Calculated properties

## B4 ZnO, S_O-V_Zn, charge -1, spin 1/2, about Cs symmetry, nucleus: Zn with 3 O at 1.94 to 1.96 Å and 1 S at 2.31 Å, 2.31 Å from the atom with the most spin
r2SCAN on HSE06 geometries results
remark: this charge is never the stable one
eQV_zz/h (⁶⁷Zn): 12.3 MHz
∫(ρ↑ − ρ↓) dV over the atom's Voronoi cell: 0.019 electrons

## α-cristobalite SiO2(101) surface with 4.9 single silanol groups per nm², band of the symmetric N-C stretch of CH3 bonded to N (mixed with the rock of CH3 bonded to N; 3 modes per cell) at the reacting site after the step B-O-H* + Hf(NMe2)4 → B-O-Hf(NMe2)3* + HNMe2 (earlier: BCl3 binds at O-H and loses Cl as HCl, then H2O replaces the grafted group's Cl with OH, releasing HCl (twice)), slab model with a cell area of 1.6 nm²
rev-vdW-DF2 results
remark: the product may have lower forms
average interatomic distance in the bonds that stretch: 1.456 Å

## IrAl in Pm-3m, O at a vacancy of Ir near Ir on Al's site
PBEsol + defect scattering theory results
remark: not checked against measurements; spin-orbit coupling would change it
residual resistivity per atomic percent in the dilute limit: 104 μΩ cm per at.%

## an O vacancy holding one H in amorphous In-Ge oxide (In:Ge = 5:1), charge -1, with H bonded to In at 1.70 Å, In at 2.15 Å, and 2.61 Å from the nearest O
r²SCAN results
remark: a learned potential made the glass; this method's wavenumbers just missed their lab check
highest harmonic vibrational frequency of H: 1831 1/cm
net charge on H by Bader partitioning: -0.35 e

## Y substituting for Hf paired with an O vacancy at the 180° domain wall on (110) in polar orthorhombic (Pca2₁) Hf0.5Zr0.5O2, tetragonal distortion pattern reversed, polar layers aligned, cation layers alternating along c, charge state +1, defect pair at (0, 0, 0) and (0.25, -0.25, 0.25) in the nonpolar parent cell, 3-fold coordinated O site, wall area 74 Å² per pair
HSE06 on r2SCAN+rVV10 geometries results
remark: not checked against measurements; uncorrected for its images' field, which can attract the wall
defect–wall interaction energy, with attraction counted as positive: 1.094 eV
magnitude of the defect energy difference between the two domains: 0.000 eV

## clean anatase TiO2(101), C atom (bonded to 3 H and Al, and to Ti of the surface) of intact adsorbed AlMe3, adsorbate coverage of 0.86 per nm²
r2SCAN ΔSCF on r2SCAN+rVV10 geometries results
remark: not checked against measurements
shift in C 1s binding energy from that of C bonded to 3 H and Al in gaseous trimethylaluminum (TMA): -0.84 eV
initial-state C 1s CLS (ref.: C bonded to 3 H and Al in gas-phase TMA, AlMe3): 0.94 eV
relaxation part of the C 1s core-level binding-energy shift relative to C with 3 H and Al neighbors in isolated gas-phase trimethylaluminum: -1.78 eV

## clean Rh(111) surface, band of the skeletal bend at C bonded to Ni, O and Rh (mixed with the skeletal bend at Ni bonded to three C and three Rh; skeletal bend at Rh bonded to C, Ni and 9 Rh; the higher in wavenumber of 2 such; 3 modes per cell) at the reacting site after the step Ni(CO)4 → Ni(CO)3* + CO*, slab model with a cell area of 1.0 nm²
rev-vdW-DF2 results
remark: not checked against measurements; the product may have lower forms
IIR per cell (E ⊥ surface): 2.1 km/mol

## zinc-blende GaAs in #216, C_As-V_Ga, net magnetization 0 μB (q = 0), 1 μB (q = -1), metastable geometry for q = -1
DD-r2SCAN results
remark: the same atoms are lower as another defect; the pair isn't bound at some charges; such values missed their lab check
vertical optical ionization energy, electron to the conduction band, initial charge state -1: 0.66 eV
vertical luminescence energy for valence-band hole capture, initial defect charge -1: 0.69 eV

## amorphous InGaZnO_x (In/Ga/Zn molar ratio 5/1/6), In atom (bonded to 6 O; 3.82 Å from the defect) at interstitial H (charge -1; as H on metal; nearest metals Zn at 1.6 Å, Zn at 1.9 Å, In at 2.0 Å, Zn at 2.2 Å and In at 3.4 Å)
HSE06 on r2SCAN geometries results
remark: such values missed their lab check, which had only other elements; a learned potential made the glass; usually not the lowest form at this charge
C_Q (e²qQ/h) of ¹¹⁵In: -122 MHz

## loss of Br⁻ from CoBr(CO)3 on gas-phase electron attachment to leave neutral Co(CO)3
CCSD(T)//ωB97X-D3(BJ) results
remark: not checked against measurements; some of this molecule's thresholds have a large triples correction; a ground state's spin is unsure; spin-contaminated
thermodynamic threshold energy at 0 K: -0.29 eV

## amorphous InGaZnO_x (In/Ga/Zn molar ratio 3/2/1), O atom (bonded to 3 In and 1 Zn; 3.37 Å from the defect) at an O vacancy (charge 0; the missing O was bonded to 1 Ga and 3 Zn; nearest metals Zn at 1.6 Å, Ga at 1.7 Å, Zn at 2.3 Å, Zn at 2.5 Å and In at 3.2 Å)
HSE06 on r2SCAN geometries results
remark: such values missed their lab check; a learned potential made the glass
¹⁷O quadrupolar coupling constant C_Q: -2.46 MHz

## 4H-SiC in #186, Mg_Si-N_C, ground-state configuration in each charge state
HSE results
remark: not checked against measurements
algebraically smallest eigenvalue of Pij, the elastic dipole tensor, in the 0 charge state (positive if the crystal expands): 2.4 eV
median of the three elastic dipole tensor eigenvalues for the defect with charge 0 (positive when the crystal tends to expand): 5.7 eV
P1 in the 0 charge state (elastic dipole principal values ordered P1 ≥ P2 ≥ P3, positive for dilatation of the crystal): 10.5 eV

## aqueous oxidation of the Si-H bond of Si-H on the dimer of a nine-atom cage cut from Si(100) and capped with H (a cluster model of silicon) by H2O2 with NH3, 3 extra explicit H2O, preassociated etchant at 1 mol/L, multistep oxidation
ωB97M-V/SMD//B3LYP-D4 results
remark: this method missed its lab check; probably too high, as this functional overestimates saddles with a long O-O bond
ZPE-uncorrected electronic energy of TS2 relative to separated reactants, H-O forming plus Si-H and O-O breaking: 59.1 kJ mol⁻¹

## Ir_i in amorphous Sc2O3, charge state +3, averaged over the lowest-energy site in each cell
r²SCAN results
remark: a learned potential made the glass
electrons lost by Ir according to Bader charge analysis: 1.23 e
net magnetic moment (spin): 1 μB

## Ge(110) with one F bonded to every outermost Ge atom, etch step (*Ge)GeF3 + Br2(g) → *GeBr + GeBrF3(g) (Br2 breaking the last Ge-Ge back bond; once the site has reacted with 2 F2), in-plane supercell area: 1.36 nm2
r2SCAN+rVV10 results
ZPE(separated products) − ZPE(separated reactants): 0.01 eV

## the aqueous cleavage of the Ti-N bond of TiF3-NHTi(OH)3 (a cluster model of the oxidised surface of a nitride of Ti) by HF with H3O⁺, 3 further explicit waters, etchant at 1 mol/L, its parts already together, a path on which the metal first binds the new group
ωB97M-V/C-PCM//B3LYP-D4 results
remark: this method missed its lab check; in ωB97M-V/SMD it lies below a neighboring minimum, so is no barrier from that side; includes the metal's uptake of water; the metal may hold too few waters; forms with a further bridge, which can be much lower, were left out
relative free energy of the second transition structure (H transfer) at 25 °C, with the sum of the isolated reactants set to zero: -88.3 kJ mol⁻¹